Simulation summary

We ran PET-MAD-S 1.6+D3(BJ) (machine-learned potential) on an As-for-Se substitution in GeSSe in No. 156 (1 in 9) and found that its substitution energy is 1.58 eV.

We ran PBE+D3(BJ) on As substituting for S (next to 2 Sn and 1 Ta) in TaSnS2Se2 in Pm (1 in 8) and found that its substitution energy is 1.48 eV.

We ran DFT-LDA on a B-for-C substitution (site 2 of 2) in Si4CGe3 in No. 6 (1 in 4) and found that its substitution energy is -0.99 eV.

When a Ga-for-Si substitution in lanthanum manganese silicide LaMn2Si2 in No. 139 (1 in 10) is calculated with DFT (PBE), the substitution energy is 0.91 eV.

We ran WC on an As-for-Si substitution in lithium silicide Li15Si4 in No. 220 (1 in 8) (remark: doubtful: it includes the strain energy of another functional's geometry) and found that its substitution energy is -2.01 eV.

We ran PET-MAD-S 1.6 (machine-learned potential) on a Pb-for-Ga substitution (2-fold site) in PdGa5 intermetallic in No. 140 (1 in 20) and found that its substitution energy is 1.30 eV.

We ran PET-OMAD-S (machine-learned potential) on Ga substituting for Al (site 2 of 2) in NbNiAl2 in I-4m2 (1 in 18) and found that its substitution energy is 0.05 eV.

When a Sb-for-Mg substitution in Hg2MgSTe2 in No. 156 (1 in 4) is calculated with DFT-LDA (remark: doubtful: it includes the strain energy of another functional's geometry), the substitution energy is 2.99 eV.

We ran vdW-DF-C09 on Al substituting for Si (site 3 of 4) in SiGe in P1 (1 in 16) (remark: doubtful: it includes the strain energy of another functional's geometry) and found that its substitution energy is 0.57 eV.

We ran PET-OMAD-S (machine-learned potential) on a Sb-for-C substitution in CSi3 in No. 160 (1 in 7) and found that its substitution energy is 0.25 eV.

We ran PET-OMAD-S (machine-learned potential) on a Hf-for-Zr substitution in ordered Zr0.25Ti0.75N in No. 221 (1 in 4) and found that its substitution energy is -0.25 eV.

We ran DFT (PBEsol) on a Cl-for-C substitution in LaB4C2 in No. 38 (1 in 8) (remark: doubtful: it includes the strain energy of another functional's geometry) and found that its substitution energy is 0.97 eV.

When a Mn-for-Cd substitution in zinc blende cadmium selenide in No. 216 (1 in 16) is calculated with PET-OMat-S (machine-learned potential), the substitution energy is 0.41 eV.

We ran PET-OMat-S (machine-learned potential) on a Sn-for-In substitution in ordered InGa0.5Al0.5O3 in No. 187 (1 in 6) and found that its substitution energy is 0.80 eV.

We ran DFT (PBEsol) on a Ni-for-Fe substitution in FePd (iron palladium) in No. 166 (1 in 16) and found that its substitution energy is -0.19 eV.

When a Ga-for-Si substitution (8-fold site) in PdPt3Ge2Si2 in No. 6 (1 in 8) is calculated with SevenNet-l3i5 (machine-learned potential), the substitution energy is -0.04 eV.

When a W-for-Nb substitution in niobium molybdenum boride NbMoB4 in No. 191 (1 in 4) is calculated with r2SCAN meta-GGA (remark: doubtful: it includes the strain energy of another functional's geometry), the substitution energy is 1.86 eV.

When a Mg-for-Ag substitution in Sc2AgNaTe2Se2 in No. 123 (1 in 4) is calculated with PET-OMat-S (machine-learned potential), the substitution energy is -1.69 eV.

We ran PET-MAD-S 1.6 (machine-learned potential) on Sb substituting for Te (site 3 of 5) in Mg2BeCd2Te5 in Cm (1 in 15) and found that its substitution energy is 1.92 eV.

When a Pd-for-Ir substitution in TaIrCo2 intermetallic in No. 123 (1 in 8) is calculated with PET-MAD-S 1.6 (machine-learned potential), the substitution energy is 0.61 eV.

We ran MACE-MPA-0 (machine-learned potential) on a Lu-for-Ba substitution in Ba2KAsBr2 in No. 38 (1 in 8) and found that its substitution energy is 0.51 eV.

When a Zn-for-Al substitution in hafnium tantalum aluminum carbide HfTaAlC in No. 164 (1 in 8) is calculated with SevenNet-l3i5 (machine-learned potential), the substitution energy is 0.60 eV.

When a vanadium-for-Nb substitution in tantalum niobium carbide TaNb2C3 in No. 164 (1 in 8) is calculated with DFT (PBEsol), the substitution energy is 0.60 eV.

We ran PBE+D3(BJ) on an I-for-Se substitution (site 1 of 3) in ordered WSe1.5Te0.5 in No. 164 (1 in 18) and found that its substitution energy is 1.66 eV.

When a Pb-for-As substitution (site 2 of 2) in TiP-type zirconium monoarsenide (1 in 16) is calculated with PET-OMAD-S (machine-learned potential), the substitution energy is 2.03 eV.

When an Al-for-Zn substitution (site 2 of 2) in ordered Mg0.25Zn0.75O in No. 121 (1 in 12) is calculated with DFT (PBE) (remark: doubtful), the substitution energy is -2.68 eV.

When Mo substituting for Ti in AlB2-type TiB2 in P6/mmm (1 in 8) is calculated with DFT (PBEsol), the substitution energy is 1.88 eV.

We ran DFT-LDA on Zr substituting for Sc in ScCu2InO4 in P-3m1 (1 in 4) and found that its substitution energy is 1.18 eV.

We ran PW91 on a Mo-for-Ta substitution in ordered KTa0.5Nb0.5O3 in No. 123 (1 in 4) (remark: doubtful: it includes the strain energy of another functional's geometry) and found that its substitution energy is 3.53 eV.

We ran PET-OMAD-S (machine-learned potential) on a Ga-for-Si substitution in B20 ruthenium monosilicide (1 in 16) and found that its substitution energy is 0.86 eV.

We ran r2SCAN+D3(BJ)-ATM on a N-for-O substitution in MgO (magnesium oxide) in No. 139 (under +0.8% of biaxial strain in the (001) plane, 1 in 27) and found that its substitution energy is 6.26 eV.

When a Sn-for-Ga substitution in PtInGa intermetallic in No. 216 (1 in 8) is calculated with PET-MAD-S 1.6 (machine-learned potential), the substitution energy is 0.10 eV.